Within DFT-r2SCAN, tetragonal CCa2Cr2Si2 in I4/mmm, no. 139 is found to have a density ρ of 3.46 g/cm³, a cohesion energy of 4.33 eV/atom and a N(EF) of 0.41 per eV per atom.
In the lab, NbRhSn (AgAsMg type, F-43m) shows a density of 9.06 g/cm³ (powder, X-ray density). hexagonal NbRhSn in P63/mmc, no. 194 was studied in DFT-PBE, where its density ρ equals 9.93 g/cm³, its cohesion energy equals 5.65 eV/atom and its N(EF) equals 0.69 per eV per atom.
Within r2SCAN+rVV10, orthorhombic GeTe4Zr in Cmc21, no. 36 is found to have a density ρ of 6.23 g/cm³ and a cohesion energy of 3.94 eV/atom.
Within DFT-r2SCAN, cubic Be4MnPt in F-43m, no. 216 is found to have a density ρ of 8.06 g/cm³, a formation energy with respect to competing phases of -42 meV/atom, a cohesion energy of 4.53 eV/atom and a N(EF) of 0.01 per eV per atom.
Within DFT-PBE, CsTaS3 in P63mc is found to have a density ρ of 4.55 g/cm³, a formation energy with respect to competing phases of -19 meV/atom and a cohesion energy of 4.77 eV/atom.
tetragonal Ba2BiF in I-42d, no. 122 was studied in DFT-r2SCAN, where its density ρ equals 5.95 g/cm³, its formation energy with respect to competing phases equals 205 meV/atom and its cohesion energy equals 3.93 eV/atom.
tetragonal Ba2Ge2Mg in P4/mbm, no. 127 was studied in DFT-PBE, where its density ρ equals 4.70 g/cm³, its formation energy with respect to competing phases equals 173 meV/atom, its cohesion energy equals 2.95 eV/atom and its N(EF) equals 0.81 per eV per atom.
rhombohedral BiKLi6O6 in R-3m, no. 166 was studied in DFT-PBE, where its density ρ equals 4.15 g/cm³, its formation energy with respect to competing phases equals -57 meV/atom and its cohesion energy equals 3.96 eV/atom.
triclinic Cl2H5Si2 in P1, no. 1 was studied in r2SCAN+D4, where its density ρ equals 1.39 g/cm³.
Within DFT-r2SCAN, monoclinic AcBC2N2 in P21/m, no. 11 is found to have a density ρ of 5.81 g/cm³ and a cohesion energy of 6.12 eV/atom.
As measured, Ca(OH)2 (portlandite, P-3m1) has a density of 2.3 g/cm³. Ca(OH)2 in Pmn21 was studied in r2SCAN+D3, where its density ρ equals 2.40 g/cm³ and its formation energy with respect to competing phases equals 34 meV/atom.
Within DFT-r2SCAN, Co3Sb4O6F6 in I-43m is found to have a density ρ of 5.30 g/cm³, a formation energy with respect to competing phases of 18 meV/atom and a cohesion energy of 4.25 eV/atom.